Calculated properties

diamond cubic Si [Fd-3m], germanium substitutional adjacent to an arsenic substitutional, charge +1, atom: Si with 3 Si at 2.35 to 2.36 Å and 1 As at 2.41 Å, 2.4 Å from the defect by r2SCAN ΔSCF (remark: such values missed their lab check; one k-point can split like atoms by about 0.3 eV; the frozen core may make Si's shifts 10 to 20% too large) -> Si 2p core-level binding energy shift from the defect-free crystal 0.78 eV, initial-state contribution to the Si 2p core-level shift relative to the perfect crystal 0.80 eV, final-state term of the Si 2p CLS (referenced to the defect-free bulk) -0.02 eV
melt-quenched amorphous InGaZnO4 (quench rate 3 K/ps), O atom (neighbours Ga at 1.88 Å (which has 4 O), In at 2.22 Å (6 O), In at 2.28 Å (5 O), In at 2.31 Å (6 O)), pristine, quenched model 2, 1 eV broadening, energies calibrated against the measured ZnO peak by r2SCAN with half a core hole (remark: such values missed their lab check; a learned potential made the glass) -> E_onset (O K-edge, σ = 0.25 Mb) 532.11 eV, center of gravity of the O K-edge absorption from 528 to 548 eV 538.59 eV, energy of the 1st of 2 peaks in the oxygen K-edge X-ray absorption spectrum 533.9 eV, energy of the 2nd of 2 peaks in the O K-edge XANES 539.1 eV
Ti2Pd3 [Cmcm], r2SCAN structure, axes c < b < a by LAK + Boltzmann transport with a constant mean free path (remark: the same calculation in r2SCAN missed its lab check; the mean Hall coefficient's sign depends on the scattering that is assumed) -> ordinary low-field Hall coefficient R_H for B ∥ a at 295 K (negative for electrons) 0.286 ×10⁻¹⁰ m³/C, ordinary low-field Hall coefficient R_H for B ∥ b at 295 K (negative for electrons) 2.39 ×10⁻¹⁰ m³/C, low-field ordinary Hall coeff. (295 K, B ∥ c, n-type negative) 0.528 ×10⁻¹⁰ m³/C, directional mean of the ordinary Hall coefficient for ω_cτ ≪ 1 at 295 K (R_H < 0 for electrons) 1.07 ×10⁻¹⁰ m³/C
amorphous HfO2 with 6.7 OH per nm², surface Hf atom (bonded to 6 O, and to O of the adsorbate; 3.0 Å below the adsorbate-free surface's top heavy atom) beside intact adsorbed MeOH, coverage 0.84 per nm² by r2SCAN ΔSCF on r2SCAN+rVV10 geometries (remark: its lab check passed, but had no case like this; one small patch, and a learned potential made the glass; its calibration, in a metal, may not carry over; less sure for a transition metal in a compound) -> Hf 4f7/2 core-level binding energy (CLBE, from the surface's pre-adsorption vacuum level, aligned to one measured peak) 20.93 eV
hcp Ru (11-21)[1-100] symmetric tilt grain boundary containing N, 0.84 nm² per solute atom by RPBE (remark: the same calculation in r2SCAN missed its lab check) -> segregation energy at the most stable site, relative to an interstitial site in bulk Ru (negative = favorable segregation) -0.52 eV
hexagonal Laves phase LuOs2 by r2SCAN + Boltzmann transport (remark: this method missed its lab check; the mean free path is too short for Boltzmann transport to be reliable) -> ρ_a(673 K), phonon-limited 234 uOhm cm, electrical resistivity due to phonon scattering at 673 K, current along c 105 uOhm cm, average electrical resistivity over crystal directions at 673 K, phonon scattering only 166 uOhm cm
amorphous-phase HfF4, reaction Hf* + 4 F* + H2(g) → Hf vacancy + HfHF3(g) + HF(g) at a top Hf atom (originally bonded to 6 F), 1.39 nm^2 surface supercell by RPBE//r2SCAN+rVV10 (remark: r2SCAN+rVV10 missed its lab check on which materials etch; one site of one small amorphous model) -> overall reaction energy per removed atom 2.70 eV
a-InZnO (In:Zn = 1:5), O atom (of a hydroxyl; neighbours Zn at 2.06 Å (which has 4 O), Zn at 2.07 Å (4 O), Zn at 2.09 Å (4 O); H at 0.970 Å; 0.97 Å from the defect) at interstitial H (charge +1; as a hydroxyl; nearest metals Zn at 2.4 Å, Zn at 2.5 Å, Zn at 2.5 Å, Zn at 2.6 Å and Zn at 2.7 Å) by r2SCAN ΔSCF (remark: a learned potential made the glass; includes a lasting rearrangement of the glass; without the cell's charged background, about 0.2 eV higher per unit of positive charge) -> O 1s core-level binding energy shift relative to the O average in the defect-free film 2.13 eV
Ir [Fm-3m], free-standing 3.08 nm thick (100) film, 16 atomic layers by RPBE on rescaled r2SCAN geometries -> g(E_F), electronic density of states per atom at the Fermi level 1.00 states/(eV atom)
alpha-GaN, carbon on the nitrogen site by HSE06 (remark: a charge may not be stable; the host's gap may be too narrow; not checked against measurements) -> (+/0) level relative to the valence band maximum 0.19 eV, (+/0) level's depth below the conduction band minimum 3.02 eV, (0/−) level relative to the valence band maximum 0.79 eV, (0/−) level's depth below the conduction band minimum 2.42 eV; vs measured: GaN (P63mc): defect level above the valence band 0.29 eV (film, for C, donor level of C on N site, p-type, DLTS), defect level above the valence band 0.29 eV (film, for C, donor, (+1/0) transition, C on N site, MOCVD p-type, DLTS), defect level above the valence band 0.9 eV (for C, deep acceptor, N site), defect level below the conduction band 3.28 eV (for C, acceptor, C on N site related, n-type GaN, DLOS)
Si substituting for Al paired with C substituting for N at the 180° domain wall on (21-30) in wurtzite AlN, an IDB* broken by a kink at every 2.5 cells, which steps forward by shifting these kinks along, carrying one defect of charge 0 on every 82 Å² of wall, placed at (0.333, 0.667, 0) and (0.333, 0.667, -0.5) in the cell of the non-polar parent by r2SCAN+rVV10 -> d_min(C) in the preferred domain 1.79 angstrom, q_Bader(C) in the preferred domain -3.05 e
oxygen-deficient Ga-doped rutile TiO2 (2 Ti-site Ga and 1 O vacancy in 8 f.u.), most stable structure found, P1 symmetry, monodomain (101) film epitaxially constrained to MoO2, axes referred to ideal rutile, evaluated at fixed strain and 0 K by LDA (remark: the same calculation in r2SCAN+rVV10 missed its lab check; for one orientation of the dopants; undoped rutile TiO2 comes out much too soft) -> isotropic average of the static dielectric tensor 85.1, static dielectric constant perpendicular to the film 51.6, static ε_r (E ∥ a) 69.8, static κ along the b axis 129, static permittivity parallel to the c axis 56.0
Co atom dissolved interstitially in amorphous CaMgSi2O6, Fermi level at the middle of the band gap by r2SCAN+rVV10 on r2SCAN geometries (remark: not checked against measurements; a learned potential made the glass) -> most stable charge state 2 e
α-cristobalite SiO2(101) slab carrying 4.9 NH2 per nm² of surface, surface Si atom (bonded to 3 O and N; 1.9 Å below the surface's top heavy atom; one of 4 alike) by PBEsol ΔSCF on r2SCAN+rVV10 geometries (remark: its lab check passed, but had no case like this; one of several forms of this termination; the surface is metastable, as it has a lower form) -> vacuum-referenced Si 2p3/2 core-level binding energy calibrated against one experimental peak 106.62 eV, Si 2p3/2 CLS relative to the substrate component -0.18 eV
wurtzite AlN with Mg on 25% of the cation sites and Zr on 25% of the cation sites, with the dopants filling whole columns along c, stress-free, Al24Mg12Zr12N48 cell by r2SCAN (remark: not checked against measurements) -> a lattice parameter 3.333 angstrom, c 5.004 angstrom
polar orthorhombic (Pca21) ZrO2 with Lu on 3.12% of the cation sites and Nb on 3.12% of the cation sites, stress-free, one quasi-random Zr30LuNbO64 cell by r2SCAN+rVV10 -> mean q_B(Lu) 2.22 e, mean q_B(Zr) 2.69 e, mean q_B(Nb) 2.88 e, mean q_B(O) -1.34 e
Ga-doped rocksalt AlN with 83.3% of the cation sites substituted, zero pressure, one Ga40Al8N48 SQS by PBEsol -> a lattice parameter 4.193 angstrom
Si substituting for Ti at the metastable form of the coincidence interface of C54 TiSi2(001) with N-terminated wurtzite AlN(000-1), most stable site, one antisite atom per 0.79 nm², matched at 4:9 surface cells, rotated by 0.1°, AlN strained by 2.5% and 1.9%, with a the shortest axis and c the longest by r2SCAN (remark: an idealized interface, with no sites tried inside the AlN; the clean interface may be only metastable) -> distance from the Si antisite atom to the nearest N atom 1.83 angstrom, d_min(Si-Si) from the antisite atom 2.44 angstrom, distance from the Si antisite atom to the nearest Ti atom 2.46 angstrom, AIM charge of the Si antisite 0.37 e, Voronoi cell volume of the Si antisite atom 15.2 Å3
gas-phase dissociative electron attachment e⁻ + HfCl3(dmp) → HfCl2(dmp) + Cl⁻, dmp: 3-dimethylaminopropyl by r2SCAN-D4//ωB97X-D3(BJ) (remark: not checked against measurements) -> 0 K thermochemical limit for the reaction 1.76 eV
N-decorated O vacancy near the interface of amorphous HfO2 on amorphous In3GaZn2O8, 0.1 Å into the a-HfO2 from interface 1 by HSE06 (remark: one site in one model; not checked against measurements) -> energy released on binding a free N atom, with the defect in charge state 0 both before and after 4.91 eV
β-Si3N4(0001) with surface group densities of 6.0 nm⁻² for OH and 6.0 nm⁻² for NH, etch step (*N)2(*NH)Si(OH) + HF(g) → (*N)2SiF(OH)···*NH2 (HF adding across the Si-N back bond (to *NH), with a neighbouring group of the surface as the proton's relay), supercell cross-section 1.50 nm² by r2SCAN+rVV10 (remark: one edge is a state of the slab's back; the surface is metastable, as it has a lower form) -> theoretical pre-reaction bandgap of the thin slab with surface states 4.62 eV, theoretical post-reaction thin-slab bandgap (products adsorbed, surface states included) 4.62 eV
pristine W(110), tetrakis(dimethylamido)molybdenum adsorbed on a full inhibitor layer of butanethiol (bound by BuSH → C4H9* + S* + ½ H2; 2.7 per nm²), lateral cell area 1.48 nm², under 10 Pa of gas by transition-state theory on r2SCAN+rVV10 (remark: not checked against measurements; with estimated vibrations) -> base-10 logarithm of the equilibrium fractional coverage of the intact adsorbate at 250 °C, without reactions -6.2
one Ru atom on free-standing monolayer 1H-MoS2 with one S vacancy in the upper face, at 4% biaxial tension, where it lands from above, in a periodic sheet of 80 atoms by HSE06+rVV10 on r2SCAN+rVV10 geometries -> highest occupied eigenvalue aligned to the electrostatic vacuum potential on the atom's side -6.00 eV, bottom empty electronic level, measured from the vacuum level on the side where the atom sits -4.79 eV
gas-phase dissociative electron attachment e⁻ + GaCpCl2 → GaCl2⁻ + Cp by PBE0-D3(BJ)//ωB97X-D3(BJ) (remark: not checked against measurements) -> 0 K thermochemical limit for the reaction -0.40 eV